Simulation summary

| Crystal | Symmetry | Case | Functional | Remark | net spin magnetisation per cell [μ_B] | Maximum local spin moment [μ_B] |
|---|---|---|---|---|---|---|
| As$_{3}$In$_{7}$Sb$_{4}$ | Cm | neutral indium vacancy ($\mathrm{V_{In}}$) (site 6 of 7), 42-atom cell | DFT-PBEsol | doubtful | 0.143 | 0.015 |